Computed values

Y2O3 [R-3c] / LDA (remark: doubtful: it includes the strain energy of another functional's geometry) / relative energy vs. the Ia-3 polymorph: 51.14 meV per atom